Simulation summary

compound & case & functional & remark & result \\
\hline
α-cristobalite SiO2(101) surface with 4.9 single silanols/nm² & etch step (*O)2(*S)SiF + HF(g) + HF(g) → (*O)2SiF2 + *SH + HF(g) (HF breaking the Si-S back bond, with a second HF as the proton's relay; S in place of one of the site's O neighbours), in-plane cell area of 1.63 nm² & r2SCAN+rVV10 & - & slab valence band maximum (VBM) including surface states, relative to vacuum, before reaction -7.26 eV; position of the slab's lowest empty level prior to reaction, with the vacuum level set to zero -1.59 eV; change in outward dipole moment per cell from the initial surface to the transition state 0.08 e Å \\
Si(100)-p(2×2) + 5.1 Cl/nm², adsorbed on the bare buckled-dimer surface & cell area 1.18 nm² & HSE06//r2SCAN+rVV10 & r2SCAN+rVV10 missed its lab check on level shifts & slab VBM vs. vacuum -6.25 eV; E_LUMO − E_vac of the slab -4.86 eV \\
β-phase Si3N4 (0001) surface functionalized with NH2 at 6.0 groups/nm² and NH at 6.0 groups/nm² & etch step (*N)2(*NH)Si(OCH3) + H2O(g) → (*N)2Si(OCH3)(OH)···*NH2 (H2O adding across the Si-N back bond (to *NH)), in-plane cell area of 1.50 nm² & r2SCAN+rVV10 & - & slab valence band maximum (VBM) including surface states, relative to vacuum, before reaction -4.30 eV; position of the slab's lowest empty level prior to reaction, with the vacuum level set to zero -0.53 eV; change in outward dipole moment per cell from the initial surface to the transition state -0.09 e Å \\
HF-covered hydroxylated α-Al2O3(0001) (bridging OH 15.3 nm⁻², HF 1.5 nm⁻²) & cell area 1.37 nm² & HSE06//r2SCAN+rVV10 & a rebuilt layer, which a real surface needn't reach & slab VBM vs. vacuum -6.70 eV; E_LUMO − E_vac of the slab -0.68 eV \\